DFT results

| formula | symmetry | case | theory | result |
|---|---|---|---|---|
| BaBi2O5 | Cmcm | - | r2SCAN meta-GGA | bandwidth of hyperbolic dispersion 0.62 eV; metric chroma (C*) 18; CIELAB L* 53; redness (a*) 15; CIE b* 9; flat-surface solar absorptance 73 % |
| Pt6Si5 | P2_1/m | (115) slab | r2SCAN meta-GGA | surface energy per unit area 1.63 J/m² |